First-principles data

## Ir₆Be₅Si (space group Immm)
DFT (r2SCAN) results
formation enthalpy: -0.7 eV atom⁻¹